{"formula": "ilmenite-type CuO₃V", "sg": "No. 148", "xc": "r²SCAN", "magnetic moment [μB/atom]": 0.0}
{"formula": "trirutile O₆Ta₂V", "xc": "r2SCAN+U", "magnetic moment [μB/atom]": 0.0}
{"formula": "monoclinic Al₂FeSi₂", "sg": "No. 12", "xc": "r²SCAN", "magnetic moment [μB/atom]": 0.0}
{"formula": "hexagonal AcBPd₂", "sg": "No. 180", "xc": "r²SCAN", "magnetic moment [μB/atom]": 0.0}
{"formula": "tetragonal Ge₂O₆Zr", "sg": "No. 136", "xc": "r²SCAN", "magnetic moment [μB/atom]": 0.0}
{"formula": "orthorhombic CaH₂", "xc": "r2SCAN+rVV10", "magnetic moment [μB/atom]": 0.0}
{"formula": "cubic O₈Sr₆Zr", "sg": "No. 225", "xc": "r²SCAN", "magnetic moment [μB/atom]": 0.0}
{"formula": "tetragonal Mn₆N₂NiPd", "sg": "No. 123", "xc": "r²SCAN", "magnetic moment [μB/atom]": 0.0}